amorphous SiO2 with 4.1 Si-CH3 per nm², etch step (*O)2Si(CH3)2 + H2O(g) → (*O)2Si(CH3)(OH) + CH4(g) (H2O replacing CH3), at the Si that starts bonded to O at 1.64, O at 1.65, C at 1.84 and C at 1.85 Å, whose 1.85 Å bond breaks, 1.45 nm² cell | rev-vdW-DF2//r2SCAN+rVV10 (remark: not checked against measurements; one patch of a glass that a learned potential made; one site of one small amorphous model) | energy of adsorption before reaction (negative = favourable): -0.41 eV
bare Ge(111), with adatoms and rest atoms (2×2), etch step CF3I(g) → CF3 (on 1 Ge) + I (on 1 Ge) (CF3I breaking its C-I bond), 1.66 nm² cell | RPBE//r2SCAN+rVV10 (remark: not checked against measurements) | energy of adsorption before reaction (negative = favourable): -0.06 eV | ΔE_rxn from isolated reactants to product: -1.31 eV
β-Si3N4(10-10) with surface group densities of 4.5 nm⁻² for NH2 and 4.5 nm⁻² for NH, etch step (*N)SiF3 + HF(g) → *NH + SiF4(g) (HF breaking the last Si-N back bond, with a neighbouring group of the surface as the proton's relay; once the site has reacted with 2 HF; the site also has a dative bond to *NH2), 1.32 nm² cell | HSE06-D3(BJ)//r2SCAN+rVV10 with a ωB97M-V cluster correction (remark: not checked against measurements) | energy of adsorption before reaction (negative = favourable): -0.78 eV | ΔE_rxn with reactants and products at infinite separation: -0.31 eV | reaction energy from separated reactants to adsorbed products: -0.73 eV | energy required to desorb the volatile reaction product: 0.41 eV
silicon (100)-(2×1) surface passivated with one NH2 and one H per dimer, NH2 groups in a line on one side of the dimer row, reaction N-H* + SiH2Cl2 → N-SiH2Cl* + HCl (first ligand exchange), 1.18 nm² cell | r2SCAN+rVV10 (remark: not checked against measurements) | ΔE_ads before reaction (negative if bound): -0.41 eV